DFT results

When CdZnSi$_2$Sb$_4$ (space group I$\bar{4}$, tetragonal) is calculated with GGA-PBEsol, the electron band mass is 0.03 m₀.

We ran OFR2 on the Ta-Ag-Co compound TaAgCo$_2$ (space group P4/mmm, tetragonal) (remark: doubtful) and found that its ⟨v$_F$⟩ is 2.385 10⁵ m/s.

When Si5C (space group Imm2) (at 3 GPa) is calculated with GGA-PBEsol, the unit-cell edge length a is 3.498 Å, the unit-cell edge length b is 10.73 Å, the c-axis lattice parameter is 5.048 Å, the volumetric mass density is 2.672 g/cm3, the ⟨d$_{NN}$⟩ is 2.041 Å and the minimum first-shell distance around Si is 1.890 Å.

We ran SevenNet-l3i5 (machine-learned potential) on SiGe$_4$C (space group Cm, monoclinic) (remark: doubtful: it relaxed to a cell whose proportions differ from the given one's by over 8%) and found that its isotropic aggregate V$_P$ is 4.548 km/s, its transverse acoustic velocity v$_T$ in polycrystalline form is 2.253 km/s and its Debye characteristic temperature from elastic data is 284.1 K.

When Rb$_2$Na$_4$Ag$_2$S$_3$O (space group Pm, monoclinic) is calculated with r²SCAN, the electron band mass is 0.58 m₀.

We ran GGA-PBEsol on In$_2$Al$_2$As$_3$N (space group Amm2, orthorhombic) and found that its D(E) averaged from about 0.2 eV below to about 0.2 eV above E$_F$ is 0.129 states/eV per atom.

When SrCaBiSbO$_6$ (space group R3, rhombohedral) is calculated with GGA-PBEsol (remark: doubtful), the hole effective mass m$_h$* harmonically averaged over directions is 1.564 m₀.

We ran r²SCAN on As$_2$O$_2$S (space group C2/c, monoclinic) (remark: doubtful: it relaxed to a cell whose proportions differ from the given one's by over 8%) and found that its static dielectric constant ε$_0$ is 9.

When Hg2Zn3Se4Te (space group R3m) (at 2 GPa) is calculated with r²SCAN, the lowest zone-center optical phonon frequency (negative if imaginary) is 12.87 cm⁻¹.

We ran r²SCAN on silver zinc vanadium sulfide (AgZnVS$_4$) (space group I$\bar{4}$, tetragonal) (remark: doubtful) and found that its mean high-frequency relative permittivity is 8.858 and its directionally averaged long-wavelength refractive index is 2.976.

When TaNb2VN4 (space group Pmm2) is calculated with r²SCAN, the unit-cell edge length a is 2.827 Å, the unit-cell edge length b is 5.798 Å, the c-axis lattice parameter is 5.024 Å, the volumetric mass density is 9.550 g/cm3 and the ⟨d$_{NN}$⟩ is 2.172 Å.

We ran HSE on BaHfP2O8 (space group P-3m1) and found that its theoretical band gap is 6.3 eV.

We ran PET-MAD-S 1.6 (machine-learned potential) on potassium thallium fluoride (KTl$_3$F$_4$) (space group Pm, monoclinic) and found that its average volume per atom is 21 A^3/atom.

When Y2PtPd (space group Fm-3m) is calculated with GGA-PBEsol, the electron-phonon resistivity at 300 K is 12 μΩ·cm.

We ran LDA (VWN) on Ca5Se4Te (space group I4/m) and found that its theoretical band gap is 1.8 eV.

We ran HISS on Zr$_2$V$_2$CN$_3$ (space group Cmmm, orthorhombic) and found that its average volume per atom is 11 A^3/atom.